tetragonal NiCu3 (space group I4/mmm, no. 139) by DFT (PBEsol) → (ρλ)_ab 8.498 10⁻¹⁶ Ω m², (ρλ)_c 7.267 10⁻¹⁶ Ω m²